The (11-20) surface of MgCd2Hg2Te5 (R3m) (4.6 Å film) was studied in GGA-PBEsol, where its electron affinity equals 3.5 eV. ordered Rb0.2Na0.8I (100) (C2/m) (13.4 Å film) was studied in DFT-LDA, where its electron affinity equals 2.7 eV.